r²SCAN run on tetragonal calcium magnesium rhodium silicide Ca2MgRh5Si2 (space group P4/mbm) finished: Ca 3d partial density of states at the Fermi level per eV per Ca atom = 0.15, Rh 4d partial density of states at the Fermi level per eV per Rh atom = 0.42, Si 3p partial density of states at the Fermi level per eV per Si atom = 0.28
r²SCAN run on monoclinic intermetallic FeRh2Ir8 (space group C2/m) finished: Fe 3d partial density of states at the Fermi level per eV per Fe atom = 0.69, Rh 4d partial density of states at the Fermi level per eV per Rh atom = 1.13, Ir 5d partial density of states at the Fermi level per eV per Ir atom = 0.87